DFT results

crystal; space group; case; theory; remark; result
ordered VMoGe1.5Si2.5; Amm2; Mn(V) (next to 3 Ge and 7 Si), site fraction 1/6; HSE06; -; N(E) within ~0.4 eV of EF 0.261 states/eV per atom
Ti3Ir; Fm-3m; (110) face, 4.4 Å thick layer; HSE06; -; N(E) within ~0.2 eV of EF 0.903 states/eV per atom
Sr2AuAl; R3m; -; HSE06; -; N(E) within ~0.4 eV of EF 0.690 states/eV per atom
RhRu3Ni2; Pm; -; PBEsol; doubtful: it relaxed to a cell whose proportions differ from the given one's by over 8%; N(E) within ~0.4 eV of EF 1.320 states/eV per atom
SbSe2; P-3m1; -; r2SCAN+D3(BJ); -; "N(E) within ~0.2 eV of EF 0.537 states/eV per atom; mean Fermi velocity ⟨vF⟩ 4.745 10⁵ m/s"
ordered Mg0.5Cd0.25Zn0.25O; Pm; -; HISS; -; "computed largest energy gap near the Fermi level 3.615 eV; computed E_gap (HOMO-LUMO) 3.615 eV"
BeGeN2; Pna21; (010) surface, 14.8 Å film; vdW-DF2; -; ionisation energy 6.48 eV
D022 tantalum trialuminide; -; -; LDA; -; N(E) within ~0.4 eV of EF 0.185 states/eV per atom
LaOH; F-43m; neutral O vacancy, 24-atom cell; HSE06; -; "computed largest energy gap near the Fermi level 3.296 eV; computed E_gap (HOMO-LUMO) 0.121 eV"
KVCl6; F-43m; (110) face, 10.2 Å thick layer; PBEsol; -; EA 6.32 eV
SrMg5Zn2; Immm; neutral Mg vacancy (9-fold site), 24-atom cell, from the pure elements; PBEsol; -; formation energy E_f 1.16 eV
In3Al3GaP2As5; Cm; -; PBEsol; -; V/N 24.2 Å³ per atom
PtBr2I2; C2/m; S substituting for Br, 1 in 10; PET-OMat-S+D3(BJ) (machine-learned potential); -; substitution energy 1.69 eV
SrCe2Au6Ge6; Fmmm; -; SevenNet-l3i5 (machine-learned potential); -; ΔEf -0.48 eV/atom
Ba2AgAuSb2; P-6m2; Vac(Au)^{0}, 24 atoms per supercell, pure elements as reference; PBEsol; -; formation energy E_f 0.99 eV
BaSi6; Cmcm; -; PBEsol; -; N(E) within ~0.4 eV of EF 0.315 states/eV per atom
Y2BiO2; I4/mmm; In(Bi), site fraction 1/5; r2SCAN; -; "lattice parameter a 3.848 Å; unit-cell edge length c 13.75 Å; average of the 20 shortest interatomic distances from the doping site 3.774 Å; volume change per atom 0.903 %"
Ba3Sc2TaO9; P-3m1; Vac(Ba)^{0} (site 2 of 2), simulation box of 30 atoms; MS-PBEl; -; N(E) within ~0.4 eV of EF 0.717 states/eV per atom
YAu4; C2/m; (100) face, 10.0 Å thick layer; HISS; -; N(E) within ~0.2 eV of EF 0.318 states/eV per atom
TiTaNb2N4; P4mm; (110) face, 10.8 Å thick layer; HSE06; -; N(E) within ~0.2 eV of EF 0.273 states/eV per atom
UAu2; P6/mmm; (10-10) surface, 12.4 Å film; PBEsol; not the ground state; "average nearest-neighbour interatomic distance 2.823 Å; geometric slab thickness excluding atomic radii 11.08 Å; shortest interatomic contact 2.758 Å"
SrAu2AgGe; -; (010) surface slab, approximately 9 Å in thickness, {100}-oriented with respect to the parent tetragonal axes; optB86b-vdW; -; computed VBM–CBM gap 0.00 eV
Y3Pd2; P4/mbm; -; r2SCAN; -; V/N 24.1 Å³ per atom
SrAgCuGe2; I-4m2; Al(Ge), 25% Al substitution; AM05; -; N(E) within ~0.4 eV of EF 0.353 states/eV per atom